Computed values

Cd<sub>4</sub>Se<sub>2</sub>STe (No. 6) was studied in DFT-LDA, where its excess enthalpy over a mechanical mixture of Pm Cd<sub>4</sub>Se<sub>3</sub>Te and Pm Cd<sub>4</sub>S<sub>3</sub>Te equals 5.234 meV per atom and its frequency of the highest optical mode at Γ in the computed cell equals 266.9 cm^-1.